Computed values

crystal; system; theory; remark; log10 of the rate constant of the reaction from the adsorbed state in s⁻¹ (250 °C)
amorphous SiO2 with 4.1 OH per nm²; reaction O-H* + MoO2Br2 → O-MoOBr2(OH)*, 1.45 nm² cell, gas at 10 Pa; transition-state theory on rev-vdW-DF2//r²SCAN+rVV10; "this method missed its lab check on sticking probabilities; one patch of a glass that a learned potential made; the slab has a lower form; with estimated vibrations"; 7.5